Crystal, System, Theory, Remark, Activation barrier for diffusion [eV]
single S atom inserted into amorphous W₂N, "in one cell, at the highest saddle of the easiest endless path, with nearby atoms W 2.28, W 2.28, W 2.32, W 2.36, N 2.40, N 2.58, W 2.86 Å away, without zero-point energy", RPBE on rescaled r²SCAN geometries, "not checked against measurements; a most stable site has a host atom moved to another place, and a lower one may have been missed; an unconverged hop may be higher; for H in metallic glasses such barriers are mostly above the measured ones; a learned potential made the glass", 3.11
single B atom inserted into amorphous Ti₄₂Si₈N₅₀, "in one cell, at the highest saddle of the easiest endless path, with nearby atoms N 1.50, N 1.52, Ti 2.13, Ti 2.13, Ti 2.27, Ti 2.34, Ti 2.47, Ti 2.65 Å away, without zero-point energy", PBEsol on rescaled r²SCAN geometries, "not checked against measurements; a most stable site has a host atom moved to another place, and a lower one may have been missed; for H in metallic glasses such barriers are mostly above the measured ones; a learned potential made the glass", 3.23
single Br atom inserted into amorphous TiSi, "avg. over cells, w/o ZPE", RPBE on rescaled r²SCAN geometries, "not checked against measurements; a site's energy may be too low, if the glass itself settled; a most stable site has a host atom moved to another place, and a lower one may have been missed; a saddle's energy may be too low, if the glass itself settled; an unconverged hop may be higher; the chain of hops may not join up in DFT; for H in metallic glasses such barriers are mostly above the measured ones; a learned potential made the glass", 2.77
single Ar atom inserted into amorphous Ti₃₇Al₂₇C₃₆, "in one cell, at the highest saddle of the easiest endless path, with nearby atoms Al 2.55, Al 2.60, Al 2.65, Al 2.85, Al 3.07, Al 3.11, Al 3.22, Ti 3.45, Ti 3.56 Å away, without zero-point energy", r²SCAN, "not checked against measurements; a site's energy may be too low, if the glass itself settled; a most stable site has a host atom moved to another place, and a lower one may have been missed; for H in metallic glasses such barriers are mostly above the measured ones; a learned potential made the glass", 2.92
single Ar atom inserted into amorphous Ti₃₅Si₂₂N₄₃, "in one cell, at the highest saddle of the easiest endless path, with nearby atoms Ti 2.49, N 2.51, Ti 2.52, N 2.56, Si 2.56, Si 2.63, N 2.68, N 2.68, N 2.78, Ti 3.00 Å away, without zero-point energy", RPBE on rescaled r²SCAN geometries, "not checked against measurements; a most stable site has a host atom moved to another place, and a lower one may have been missed; for H in metallic glasses such barriers are mostly above the measured ones; a learned potential made the glass", 4.16
single N atom inserted into amorphous Ru₇₂B₂₈, "single supercell, highest transition state along the optimal percolating route, d(B) = 1.57 Å, d(Ru) = 2.01, 2.01, 2.02, 2.04, 2.49 Å, no ZPE", RPBE on rescaled r²SCAN geometries, "not checked against measurements; a most stable site has a host atom moved to another place, and a lower one may have been missed; an unconverged hop may be higher; for H in metallic glasses such barriers are mostly above the measured ones; a learned potential made the glass", 1.43
single F atom inserted into amorphous TaC, "single cell, highest saddle of the easiest percolating path, neighbours Ta 1.97, Ta 2.12, C 2.15 Å, no ZPE", r²SCAN, "not checked against measurements; a site's energy may be too low, if the glass itself settled; a most stable site has a host atom moved to another place, and a lower one may have been missed; an unconverged hop may be higher; for H in metallic glasses such barriers are mostly above the measured ones; a learned potential made the glass", 3.73
single He atom inserted into amorphous Ti₃₇Al₂₇C₃₆, "in one cell, at the highest saddle of the easiest endless path, with nearby atoms Al 2.14, Al 2.15, Al 2.20, C 2.24, C 2.35, Ti 2.51, Ti 2.53, Ti 2.95, Ti 3.17, Ti 3.20 Å away, without zero-point energy", RPBE on rescaled r²SCAN geometries, "not checked against measurements; a site's energy may be too low, if the glass itself settled; a cell of the glass isn't fully settled; the settled glass's own saddles weren't calculated, which makes the barrier unsure; a most stable site has a host atom moved to another place, and a lower one may have been missed; for H in metallic glasses such barriers are mostly above the measured ones; a learned potential made the glass", 1.14
single Br atom inserted into amorphous Ti₃₇Al₂₇C₃₆, "in one cell, at the highest saddle of the easiest endless path, with nearby atoms Ti 2.43, Al 2.45, Al 2.52, Ti 2.77 Å away, without zero-point energy", PBEsol on rescaled r²SCAN geometries, "not checked against measurements; the glass itself settled at a site, which makes this unsure; a most stable site has a host atom moved to another place, and a lower one may have been missed; the chain of hops may not join up in DFT; for H in metallic glasses such barriers are mostly above the measured ones; a learned potential made the glass", 3.15
an extra Cl atom in amorphous TaC, "mean over cells, without zero-point energy", r²SCAN, "not checked against measurements; a site's energy may be too low, if the glass itself settled; a most stable site has a host atom moved to another place, and a lower one may have been missed; an unconverged hop may be higher; leaves out a cell with no converged saddle; for H in metallic glasses such barriers are mostly above the measured ones; a learned potential made the glass", 3.91
single Cl atom inserted into amorphous Ta₅₀Si₂₀N₃₀, "in one cell, at the highest saddle of the easiest endless path, with nearby atoms Ta 2.24, Si 2.40, Ta 2.41, N 2.51, Ta 2.54 Å away, without zero-point energy", RPBE on rescaled r²SCAN geometries, "not checked against measurements; the glass itself settled at a site, which makes this unsure; for H in metallic glasses such barriers are mostly above the measured ones; a learned potential made the glass", 4.05
single Cl atom inserted into amorphous Ta₇₅Si₂₅, "in one cell, at the highest saddle of the easiest endless path, with nearby atoms Ta 2.31, Si 2.52, Ta 2.54, Ta 2.68, Ta 2.71 Å away, without zero-point energy", RPBE on rescaled r²SCAN geometries, "not checked against measurements; a most stable site has a host atom moved to another place, and a lower one may have been missed; for H in metallic glasses such barriers are mostly above the measured ones; a learned potential made the glass", 2.05